Task: estimate the r²SCAN result for ZrHfMo [P3m1] (remark: without LO-TO splitting).
Answer: highest-frequency Γ mode without LO–TO splitting 178 cm-1

Q: What does PBEsol give for GeSiO4 [Cc, #9] (remark: without LO-TO splitting)?
A: The highest-frequency Γ mode without LO–TO splitting is 1126 cm-1.

Task: estimate the PBEsol result for double perovskite Ba2ScNbO6 [Fm-3m] (remark: without LO-TO splitting).
Answer: highest-frequency Γ mode without LO–TO splitting 792 cm-1

Q: What does PBEsol give for Au5Ti [Cmmm, #65] (at 20 GPa) (remark: without LO-TO splitting)?
A: The highest-frequency Γ mode without LO–TO splitting is 252 cm-1.

Task: estimate the WC result for GaCdAsS [R3m, #160] (remark: without LO-TO splitting).
Answer: highest-frequency Γ mode without LO–TO splitting 310 cm-1

Task: estimate the r²SCAN result for Ge3Si2 [R-3m, #166] (+4.5% biaxial strain in the (0001) plane, other dimensions held) (remark: without LO-TO splitting).
Answer: highest-frequency Γ mode without LO–TO splitting 423 cm-1

Task: estimate the PET-MAD-S 1.6 (machine-learned potential) result for A15 V3Ga [Pm-3n] (+3.6% shear strain between [110] and [001]) (remark: without LO-TO splitting).
Answer: highest-frequency Γ mode without LO–TO splitting 255 cm-1

Task: estimate the r²SCAN result for Y2LaCs3S6 [Cm, #8] (remark: without LO-TO splitting).
Answer: highest-frequency Γ mode without LO–TO splitting 263 cm-1

Task: estimate the PBEsol result for Sc4SbTe4 [C2/m, #12] (-3% uniaxial strain along [001]) (remark: without LO-TO splitting).
Answer: highest-frequency Γ mode without LO–TO splitting 237 cm-1

Task: estimate the PBEsol result for GaPdSrBa [R3m, #160] (at 2 GPa) (remark: without LO-TO splitting).
Answer: highest-frequency Γ mode without LO–TO splitting 197 cm-1

Q: What does HSE06 give for SnCd3Se4 [I-42m, #121] (remark: without LO-TO splitting)?
A: The highest-frequency Γ mode without LO–TO splitting is 171 cm-1.

Q: What does HSE06 give for CdPtW [P4/nmm, #129] (remark: without LO-TO splitting)?
A: The highest-frequency Γ mode without LO–TO splitting is 225 cm-1.

Task: estimate the r²SCAN result for cubic OsBaO3 (at 16 GPa) (remark: without LO-TO splitting).
Answer: highest-frequency Γ mode without LO–TO splitting 675 cm-1

Q: What does HSE06 give for hcp Cd [P6_3/mmc, #194] (at 6 GPa) (remark: doubtful: the k-mesh, or the interpolation on it, may be too coarse; without LO-TO splitting)?
A: The highest-frequency Γ mode without LO–TO splitting is 155 cm-1.

Q: What does PBEsol give for Hf2PbGeO8 [Cmm2] (remark: without LO-TO splitting)?
A: The highest-frequency Γ mode without LO–TO splitting is 760 cm-1.

Task: estimate the r²SCAN result for OsSi4P4 [P1, #1] (-1.5% uniaxial strain along [010]) (remark: without LO-TO splitting).
Answer: highest-frequency Γ mode without LO–TO splitting 537 cm-1

Q: What does PET-OMAD-S (machine-learned potential) give for Ni6VTiSc4 [C2/m, #12] (at 15 GPa) (remark: without LO-TO splitting)?
A: The highest-frequency Γ mode without LO–TO splitting is 328 cm-1.

Q: What does PET-OMat-S (machine-learned potential) give for PdMg2 [P-3m1, #164] (remark: without LO-TO splitting)?
A: The highest-frequency Γ mode without LO–TO splitting is 326 cm-1.

Q: What does PET-MAD-S 1.6 (machine-learned potential) give for PtK2F4Cl2 [I4/mmm, #139] (remark: without LO-TO splitting)?
A: The highest-frequency Γ mode without LO–TO splitting is 567 cm-1.

Task: estimate the MACE-MPA-0 (machine-learned potential) result for PtWHf2 [Fm-3m, #225] (remark: without LO-TO splitting).
Answer: highest-frequency Γ mode without LO–TO splitting 152 cm-1

Task: estimate the r²SCAN result for AlZn3Ni4 [I4/mmm, #139] (on the lattice of Pt4Zn3Al) (remark: without LO-TO splitting).
Answer: highest-frequency Γ mode without LO–TO splitting 236 cm-1

Task: estimate the r²SCAN result for Si2CGe [Fmm2, #42] (-2.4% uniaxial strain along [001], other dimensions held) (remark: without LO-TO splitting).
Answer: highest-frequency Γ mode without LO–TO splitting 712 cm-1

Q: What does SOGGA give for tetragonal YC2 [I4/mmm] (-1% biaxial strain in the (001) plane) (remark: without LO-TO splitting)?
A: The highest-frequency Γ mode without LO–TO splitting is 1631 cm-1.

Task: estimate the r²SCAN result for Ga5P3Sb2 [R3m, #160] (remark: without LO-TO splitting).
Answer: highest-frequency Γ mode without LO–TO splitting 365 cm-1

Q: What does r²SCAN give for Hg2CdSe2Te [Imm2, #44] (remark: without LO-TO splitting)?
A: The highest-frequency Γ mode without LO–TO splitting is 177 cm-1.

Task: estimate the r²SCAN result for SnCaAg2Cl6 [R3, #146] (remark: without LO-TO splitting).
Answer: highest-frequency Γ mode without LO–TO splitting 230 cm-1

Q: What does HSE06 give for Ag2BaSi2 [I4/mmm, #139] (-1% biaxial strain in the (110) plane) (remark: without LO-TO splitting)?
A: The highest-frequency Γ mode without LO–TO splitting is 387 cm-1.

Q: What does r²SCAN give for AlIn5As2Sb4 [P3m1, #156] (+2% biaxial strain in the (0001) plane) (remark: without LO-TO splitting)?
A: The highest-frequency Γ mode without LO–TO splitting is 341 cm-1.

Task: estimate the r2SCAN+rVV10 result for SnO [Pmn2_1, #31] (+2% biaxial strain in the (001) plane, other dimensions held) (remark: without LO-TO splitting).
Answer: highest-frequency Γ mode without LO–TO splitting 530 cm-1

Task: estimate the HSE06 result for Al3Ga2As5 [Imm2] (remark: without LO-TO splitting).
Answer: highest-frequency Γ mode without LO–TO splitting 371 cm-1

Task: estimate the r²SCAN result for GaIn3SbPAs2 [Cm, #8] (remark: without LO-TO splitting).
Answer: highest-frequency Γ mode without LO–TO splitting 311 cm-1

Q: What does r²SCAN give for ZnHfSc2 [P4/mmm, #123] (remark: without LO-TO splitting)?
A: The highest-frequency Γ mode without LO–TO splitting is 193 cm-1.